When monoclinic ZnMnP₂O₇ (space group P2₁/c) is calculated with r2SCAN+U, the Zn 3d electron count per atom (filled states) is 10, the band center ε_3d − E_VBM of occupied Zn states is -5.08 eV, the Mn 3d electron count per atom (filled states) is 5.2, the band center ε_3d − E_VBM of occupied Mn states is -2.05 eV, the P 3p electron count per atom (filled states) is 1.1 and the band center ε_3p − E_VBM of occupied P states is -6.68 eV. We ran DFT-r2SCAN on tetragonal Sc₂Bi (space group I4/mmm) and found that its net magnetization is 0.26 T and its spin polarization P at the Fermi energy is 44 %.